{"formula": "tetragonal Dy2O2Te(101) on a rhombohedral AgInO2(11-20) substrate", "xc": "r²SCAN+rVV10 with HSE06 band edges", "remark": "4f levels left out", "valence offset (film less substrate) [eV]": 1.18, "conduction offset (film less substrate) [eV]": 1.23}
{"formula": "P63/mmc MoSe2(0001) on I4/mmm Tb2O2Te(101)", "xc": "r²SCAN+rVV10 with HSE06 band edges", "remark": "4f levels left out", "valence offset (film less substrate) [eV]": -0.98, "conduction offset (film less substrate) [eV]": -1.34}
{"formula": "orthorhombic BaPdS2(110) on a cubic ZnS(110) substrate", "xc": "r²SCAN+rVV10 with HSE06 band edges", "valence offset (film less substrate) [eV]": 1.25, "conduction offset (film less substrate) [eV]": -0.95}
{"formula": "P-4m2 AlGaAs2(112) [zincblende (110)] on F-43m HoNiSb(110)", "xc": "r²SCAN+rVV10 with HSE06 band edges", "remark": "4f levels left out", "valence offset (film less substrate) [eV]": -0.51, "conduction offset (film less substrate) [eV]": 0.83}
{"formula": "R3m MoS2(0001) on Fm-3m ScN(100)", "xc": "r²SCAN+rVV10 with HSE06 band edges", "valence offset (film less substrate) [eV]": -0.76, "conduction offset (film less substrate) [eV]": -0.28}
{"formula": "tetragonal CuAlS2(110) on a cubic Bi4Ge3O12(110) substrate", "xc": "r²SCAN+rVV10 with HSE06 band edges", "valence offset (film less substrate) [eV]": 2.25}
{"formula": "cubic BaSnO3(100) on a cubic NaH(100) substrate", "xc": "r²SCAN+rVV10 with HSE06 band edges", "valence offset (film less substrate) [eV]": -2.09, "conduction offset (film less substrate) [eV]": -4.40}
{"formula": "monoclinic GdTaO4(001) on a cubic BeSe(110) substrate", "xc": "r²SCAN+rVV10 with HSE06 band edges", "remark": "4f levels left out", "valence offset (film less substrate) [eV]": -3.83, "conduction offset (film less substrate) [eV]": -1.56}
{"formula": "cubic MgSe(100) on a rhombohedral RbHoS2(10-11) substrate", "xc": "r²SCAN+rVV10 with HSE06 band edges", "remark": "4f levels left out", "valence offset (film less substrate) [eV]": 0.59, "conduction offset (film less substrate) [eV]": -0.03}
{"formula": "I-42d ZnGeP2(110) on F-43m ZnS(110)", "xc": "DFT-HSE06", "remark": "not checked against measurements", "valence offset (film less substrate) [eV]": 1.29, "conduction offset (film less substrate) [eV]": -0.25}
{"formula": "cubic Li2S(110) on a cubic MnSe(100) substrate", "xc": "r²SCAN+rVV10 with HSE06 band edges", "valence offset (film less substrate) [eV]": -1.60, "conduction offset (film less substrate) [eV]": 0.52}
{"formula": "tetragonal Tb2O2Te(103) on a cubic BeTe(110) substrate", "xc": "r²SCAN+rVV10 with HSE06 band edges", "remark": "4f levels left out", "valence offset (film less substrate) [eV]": -0.28, "conduction offset (film less substrate) [eV]": -0.90}
{"formula": "GaSe(0001) [P63/mmc] on a trigonal AlPO4(0001) substrate", "xc": "r²SCAN+rVV10 with HSE06 band edges", "valence offset (film less substrate) [eV]": 3.02, "conduction offset (film less substrate) [eV]": -3.02}
{"formula": "I-42m Cu2ZnGeS4(001) on R-3 BaSnF6(10-10)", "xc": "r²SCAN+rVV10 with HSE06 band edges", "valence offset (film less substrate) [eV]": 6.10, "conduction offset (film less substrate) [eV]": 0.01}
{"formula": "tetragonal InGaAs2(100) [zincblende (110)] on a cubic GaSb(110) substrate", "xc": "r²SCAN+rVV10 with dielectric-dependent hybrid r²SCAN band edges", "remark": "not checked against measurements", "valence offset (film less substrate) [eV]": -0.56, "conduction offset (film less substrate) [eV]": -0.54}
{"formula": "cubic MgO(100) on a tetragonal BaO2(001) substrate", "xc": "r²SCAN+rVV10 with HSE06 band edges", "valence offset (film less substrate) [eV]": -0.60, "conduction offset (film less substrate) [eV]": 2.24}
{"formula": "tetragonal CdZnTe2(112) [zincblende (110)] on a rhombohedral ZrCl2(0001) substrate", "xc": "r²SCAN+rVV10 with HSE06 band edges", "valence offset (film less substrate) [eV]": -0.90, "conduction offset (film less substrate) [eV]": -0.74}
{"formula": "I-42d MgGeAs2(110) on I-42d MgSiAs2(110)", "xc": "r²SCAN+rVV10 with dielectric-dependent hybrid r²SCAN band edges", "remark": "not checked against measurements", "valence offset (film less substrate) [eV]": 0.23, "conduction offset (film less substrate) [eV]": -0.06}
{"formula": "I-42d ZnGeAs2(110) on I-42d ZnSiAs2(110)", "xc": "r²SCAN+rVV10 with HSE06 band edges", "remark": "not checked against measurements", "valence offset (film less substrate) [eV]": 0.26, "conduction offset (film less substrate) [eV]": -0.41}
{"formula": "cubic CuBr(110) on a tetragonal MgSiAs2(110) substrate", "xc": "DFT-HSE06", "remark": "this method missed its lab check", "valence offset (film less substrate) [eV]": 0.52, "conduction offset (film less substrate) [eV]": 0.95}
{"formula": "hexagonal K3As(0001) on an orthorhombic Li2PdO2(011) substrate", "xc": "r²SCAN+rVV10 with HSE06 band edges", "valence offset (film less substrate) [eV]": 1.96, "conduction offset (film less substrate) [eV]": -0.56}
{"formula": "cubic ZnSe(110) on a tetragonal AlInAs2(112) [zincblende (110)] substrate, fit 2", "xc": "r²SCAN+rVV10", "remark": "not checked against measurements", "valence offset (film less substrate) [eV]": -0.68, "conduction offset (film less substrate) [eV]": -0.03}
{"formula": "hexagonal AlN(10-10) on an orthorhombic Al4CO4(110) substrate", "xc": "r²SCAN+rVV10 with HSE06 band edges", "valence offset (film less substrate) [eV]": -0.08, "conduction offset (film less substrate) [eV]": 0.36}
{"formula": "tetragonal InGaAs2(100) [zincblende (110)] on a cubic InAs(110) substrate", "xc": "DFT-HSE06", "remark": "not checked against measurements", "valence offset (film less substrate) [eV]": 0.03, "conduction offset (film less substrate) [eV]": 0.33}